First-principles data

tetragonal ThPb (I41/amd) by PET-MAD-S 1.6 (machine-learned potential) => formation enthalpy -0.5 eV/atom